Simulation summary

Crystal	Case	Method	Remark	Result
amorphous Ga-Zn oxide (Ga:Zn = 2:1)	O atom (of those within 4 Å) whose 1s level changes most at an O vacancy holding one H (charge -1; with two electrons trapped on metals)	HSE06 on r²SCAN geometries	such values missed their lab check; a learned potential made the glass; some sites include a lasting rearrangement of the glass; most sites are probably less stable than at charge +1	¹⁷O C_Q magnitude (mean of 6 sites) 5.57 MHz; smallest absolute ¹⁷O quadrupole coupling constant C_Q among 6 sites 4.77 MHz; max abs(C_Q) of ¹⁷O over 6 sites 6.29 MHz; 1σ spread in the magnitude of C_Q(¹⁷O) across 6 sites 0.66 MHz
hydroxylated α-Al₂O₃(0001) surface with 15.3 bridging OH groups per nm²	O atom (in C10H14IrO4; bonded to C; accepting 2 H bonds from O) of the adsorbed product of the step O-H* + Ir(acac)3 → O-Ir(acac)2* + Hacac, adsorbate coverage of 0.73 per nm²	r²SCAN ΔSCF on r²SCAN+rVV10 geometries	its lab check passed, but had no case like this; the product may have lower forms	O 1s binding energy (referenced to the vacuum level of the adsorbate-free surface, calibrated to one measured line) 534.84 eV; XPS chemical shift of O 1s from the substrate component 0.60 eV; ΔBE_initial(O 1s) vs. substrate peak 0.82 eV; O 1s core-level shift from the substrate line (final-state part only) -0.22 eV
otherwise hydrogen-terminated Ge(110) surface	band of the Ge-H stretch of GeH bonded to three Ge (2 modes per cell) at the reacting site after the step SiH2Cl2(g) → SiHCl2* + H* (at two bonded surface atoms (bare Ge and bare Ge)), 1.4 nm² surface cell	PBEsol	the product may have lower forms	average length of the stretching bonds 1.550 Å
clean ruthenium (0001) surface	reaction [C5H14NSi]* + Hf(NMe2)4 → NMe2* + [C5H14NSi]Hf(NMe2)3* (Hf(NMe2)4 = tetrakis(dimethylamido)hafnium) at a full inhibitor layer of (dimethylamino)trimethylsilane (bound by SiMe3(NMe2) → SiC5H14N* + ½ H2; 1.9 per nm²), surface cell area 1.57 nm²	r²SCAN+rVV10	not checked against measurements	energy of the adsorbed products relative to the separated reactants 0.12 eV
(110) facet of NiF₂	reaction Ni* + 2 F* + Hhfac(g) → Ni vacancy + NiF(hfac)(g) + HF(g) at a top Ni atom (originally bonded to 5 F), 1.20 nm² supercell	rev-vdW-DF2//r²SCAN+rVV10	r2SCAN+rVV10 missed its lab check on which materials etch	overall reaction energy per atom removed 3.45 eV
gas-phase reaction SeCl2 + H2O → SeCl(OH) + HCl	-	ωB97M(2)//PBE0-D3(BJ)	not checked against measurements; the barrier from the reactants' complex may be much higher	ΔH^‡ at 298 K for one step, referenced to isolated reactants 86.2 kJ mol⁻¹
2-atom platinum nucleus on the clean MgO(100) surface	most favorable lying-down configuration	r²SCAN+rVV10	-	shortest Pt-Pt internuclear distance in the cluster 2.47 Å; shortest distance to a surface O atom 2.05 Å; cluster charge by Bader (QTAIM) partitioning -0.57 e; μ_spin(cluster), Hirshfeld 1.8 Bohr magnetons; adhesion energy from a single-point free-cluster reference at the supported geometry (positive if bound) 2.85 eV
(101) surface of α-cristobalite SiO₂ with 4.9 Q³ silanols per nm²	reaction O-H* + NbCl5 → O-NbCl4* + HCl (first ligand exchange), cell area 1.63 nm²	r²SCAN+rVV10	-	slab HOMO energy vs. vacuum before reaction -8.31 eV; vacuum-aligned lowest empty level of the slab before the surface reaction -1.59 eV; energy of the slab's highest occupied state with respect to vacuum after reaction and desorption of any gaseous byproduct -8.14 eV; vacuum-aligned lowest empty level of the slab after reaction and purge of any gaseous product -5.17 eV